DFT results

Within PBE+U, Ca1 Cd1 F4 (space group No. 65) is found to have an effective mass of electrons of 0.58 m0.